First-principles data

crystal	case	method	remark	electron affinity (from the bulk band edge, polarization's positive face) [eV]
a free-standing (111) film of 5 cation layers cut from polar orthorhombic (Pca21) Hf0.5Zr0.5O2	polar axis c, Hf and Zr in alternate planes, with 4 HF taken up on each face per 45 Å² cell	one-shot HSE06 on r2SCAN+rVV10 orbitals and geometries	not checked against measurements; some molecules are loosely bound and turn easily; sensitive to the arrangement of H; the k-mesh can miss a band edge	1.37